DFT results

crystal  system  method  cleaving energy [J m-2]
1T-hafnium diselenide  atomically thin sheet, 2 layers  CHGNet 0.3.0+D3(BJ) (machine-learned potential)  0.46